Calculated properties

Within DFT-PBEsol, AlGa2N3 (space group P3m1) (+3% biaxial strain in the (0001) plane) is found to have an out-of-plane strain normal to (0001) of -1.199 %.